DFT results

compound; space group; functional; bulk modulus [GPa]
SrCdHf2O6; Fm-3m; SevenNet-l3i5 (machine-learned potential); 166
Cd3ZnTe4; P3m1; PET-OMat-S (machine-learned potential); 36
GaInSb2; P3m1; DFT (LDA); 50
CuHgNa; P-6m2; SevenNet-0 (machine-learned potential); 24